ScGa2Al3 [P4/mmm], wavelength: 633, thickness: 10; PBEsol, from the optical spectrum; free-carrier plasma energy: 5.80 eV
orthorhombic TiPtSi [Pnma, #62]; r2SCAN, from the Fermi surface; directionally averaged Drude plasma energy: 1.10 eV
cubic NbPtSn [F-43m, #216]; DFT-PBE; volume: 21 Å³/atom
monoclinic LiUSiO5 [Cc, #9]; DFT-r2SCAN; formation enthalpy: -3.1 eV atom⁻¹
Hf2GeTe2 [R-3m]; r2SCAN+rVV10; exfoliation energy normalised by in-plane area: 24.1 meV/Å²
cubic Li2ZnAl [Fm-3m, #225]; DFT-r2SCAN; solar absorptance of a flat surface: 22 %; plasmonic figure of merit −ε′/ε″ at 633 nm: 0.36; reflectivity at 633 nm: 66 %; daylight transmittance at a film thickness of 10 nm: 13 %; ΔR between polarizations at 633 nm: 0 points; second-largest principal plasma energy ħω_p as a fraction of the largest: 1
tetragonal LaY2PdAg2 [P4/mmm, #123]; DFT-PBEsol; formation enthalpy: -0.5 eV atom⁻¹
orthorhombic Na2AgBi [Cmcm, #63]; DFT-HSE06; calculated E_gap: 0.8 eV
monoclinic TaVO5 [Cc, #9]; DFT-r2SCAN; calculated Eg^dir: 2.86 eV
trigonal AlAsCl6 [P-3, #147]; an optimally tuned hybrid (PBE-based); tuned percentage of short-range HF exchange: 39.7 %; ⟨r²⟩ − ⟨r⟩² of the Wannier function used for tuning: 1.30 Å²
orthorhombic CsBr4Cl [Cmcm, #63]; r2SCAN+rVV10 with independent particles and HSE06's gap, at 589 nm; birefringence Δn at 589 nm for a photon energy below the direct gap: 0.913; sub-direct-gap refractive index n(589 nm): 2.20
SBrCl3 [Pc]; DFT-HSE06; calculated Eg^dir: 3.09 eV
tetragonal MgIn2 [I41/amd, #141]; DFT-PBE; volume: 25 Å³/atom
monoclinic nickel(II) tungstate (NiWO4) [P2/c, #13]; DFT-HSE06; calculated E_gap: 3.7 eV; vs measured: band gap 2.97 eV (wolframite)
KAuI2 [P4/mbm]; DFT-PBEsol; volumetric mass density: 5.26 g/cc
half-Heusler ZrNiBi; PBEsol, Reuss's bound at 300 K; BR (300 K, PBEsol): 110 GPa
monoclinic bismuth tetroxide (BiO2) [C2/c, #15]; DFT-r2SCAN; total magnetic moment per atom: 0.0 μB/atom
hexagonal Rh2SbTe2 [P63/mmc, #194]; r2SCAN+rVV10; volumetric mass density: 8.76 g/cc; energy above the convex hull of competing phases: 45 meV/atom; energy of cohesion: 4.35 eV atom⁻¹; DOS(EF): 0.40 per eV per atom
tetragonal Mg2Ru2Sn [I4/mmm, #139]; DFT-r2SCAN; calculated E_gap: 0.0 eV
Zn2P2S6 [C2/m]; optB86b-vdW; volume: 20 Å³/atom
rhombohedral CuNbCl6 [R-3, #148]; DFT-r2SCAN; formation enthalpy: -1.3 eV atom⁻¹
rhombohedral LaCd2SbO6 [R3, #146]; a calculation of effective masses (r2SCAN on HSE06's structure, without spin-orbit coupling); avg. mh*: 4.15 m_e; conduction-band density of states effective mass: 0.34 m_e; electron effective mass in the lightest direction: 0.33 m_e; electron effective mass in the heaviest direction: 0.36 m_e; energy separation to the next conduction band at the CBM: 2.88 eV; density of states effective mass of holes mdh: 13.22 m_e
tetragonal Fe2CoCu2Al4 [I4/mmm, #139]; DFT-r2SCAN; volumetric mass density: 6.33 g/cc; energy of cohesion: 4.28 eV atom⁻¹; DOS(EF): 0.517 per eV per atom
rhombohedral Ba8Pt3 [R-3, #148]; r2SCAN, from the optical spectrum; free-carrier plasma energy: 1.26 eV
hexagonal hydrogen chloride (HCl) [P-6c2, #188]; r2SCAN+D4; total magnetic moment per atom: 0.0 μB/atom
δ-Pd2Al3; r2SCAN+rVV10; calculated E_gap: 0.0 eV
tetragonal Sr3WN4 [P-421c, #114], gap: own, wavelength: 589, thickness: 500; r2SCAN with independent particles and r2SCAN's gap, at 589 nm; sub-direct-gap refractive index n(589 nm): 2.59; birefringence Δn at 589 nm for a photon energy below the direct gap: 0.072
alpha-NbPd3; DFT-r2SCAN; formation enthalpy: -0.4 eV atom⁻¹
TaFeAs [F-43m], temperature: 300; Boltzmann equation in PET-OMat, on a structure that the potential relaxed and DFT didn't; coherence (tunnelling) conductivity normalised to total κL at 300 K (BTE, MLIP force constants): 0.0 %; four-phonon scattering fraction for heat-carrying phonons at 300 K (BTE, MLIP): 3 %; phonon mean free path at which the normalized cumulative κL reaches 0.5 (BTE with an MLFF, T = 300 K): 75.4 nm
BaPdSi [P213]; DFT-r2SCAN; ρ(300 K): 39 micro-ohm cm
B2 ScZn [Pm-3m, #221]; DFT-r2SCAN; transport spin polarisation Pt (negative for minority spin): 0.0 %; smallest principal plasma frequency: 4.78 eV; plasma frequency maximized over polarization directions: 4.78 eV; product of bulk resistivity and electron mean free path: 10.7 10⁻¹⁶ Ω m²; resistivity–mean free path product along the most favorable axis: 10.7 10⁻¹⁶ Ω m²; highest ρλ among the transport axes: 10.7 10⁻¹⁶ Ω m²
Mg2Ni3Si Laves phase; DFT-r2SCAN; ρ(300 K): 13 micro-ohm cm